Calculated properties

r2SCAN predicts that the (100) CsRbCaCl4 surface [No. 107] (5.3-Å-thick slab) has an electron affinity of 0.88 eV. r2SCAN gives the (11-20) ZnHfN2 surface [No. 156] (9.7-Å-thick slab) an electron affinity of 1.97 eV. HSE06 predicts that the (11-20) surface of NaHS [R3m] (19.9 Å film) has an electron affinity of 1.89 eV. vdW-DF2 predicts that an ultrathin sheet of NiC4N2H8O4 [No. 12] (1-layer) has an electron affinity of 3.61 eV. BEEF-vdW predicts that the (100) surface of Rb2ZnAsH [P21/m] (13.4 Å film) has an electron affinity of 1.70 eV. rVV10 predicts that an ultrathin sheet of ScBr3 [No. 148] (4L) has an electron affinity of 4.42 eV. r2SCAN gives the (010) LaCO surface [No. 12] (4.0-Å-thick slab) an electron affinity of 1.17 eV. LDA gives the (010) surface of Sc3Ga2N5 [Immm] (6.7 Å film) an electron affinity of 3.72 eV. HISS+SOC predicts that the (10-10) surface of RbBS2 [R-3c] (7.6 Å film) has an electron affinity of 1.48 eV. HSE06 gives a Zr-for-Ti substitution (ZrTi) in a sheet of TiCl2 (1/12 substitution) an electron affinity of 3.01 eV. PBEsol gives the (001) PbFCl-type NdSF surface (6.8-Å-thick slab) an electron affinity of 5.52 eV. PBEsol gives the (010) Mg3ZnO4 surface [No. 8] (6.6-Å-thick slab) an electron affinity of 3.07 eV. r2SCAN gives the (100) ThAsS surface [No. 129] (7.9-Å-thick slab) an electron affinity of 3.94 eV. EV93 predicts that an ultrathin sheet of HfZrS2Se2 has an electron affinity of 4.59 eV. HSE12 gives a sheet of Mo2SeTe3 [P2/m] (1 layer) (remark: doubtful) an electron affinity of 3.52 eV. HSE12s predicts that the (010) surface of CaNb2O6 [C2/m] (7.6 Å film) has an electron affinity of 2.43 eV. HSE12s predicts that a sheet of ZrSn2SSe5 [Cm] (2 layers) (remark: doubtful) has an electron affinity of 5.52 eV. r2SCAN gives the (010) surface of Cu2HgSiSeTe3 [Cm] (8.5 Å film) (remark: doubtful: the cells may differ in a second way, such as a distortion that only some of them made, so their differences needn't come from the stated change) an electron affinity of 4.23 eV. PBEsol predicts that the (11-20) surface of InAl4AsSb4 [R3m] (4.3 Å film) has an electron affinity of 3.75 eV. PBEsol gives the (100) Na2TlPS4 surface [No. 121] (7.0-Å-thick slab) an electron affinity of 3.36 eV. r2SCAN gives the (100) surface of WTiO4 [P21212] (9.3 Å film) an electron affinity of 5.14 eV. HLE16 gives the (100) surface of KSnBr3 [Cmcm] (6.4 Å film) an electron affinity of 3.65 eV. HSE06 gives the (101) SrGaAlSe4 surface [No. 125] (9.6-Å-thick slab) an electron affinity of 3.40 eV. PBEsol predicts that the (11-20) surface of CdSnS2 [P63mc] (4.0 Å film) has an electron affinity of 3.32 eV.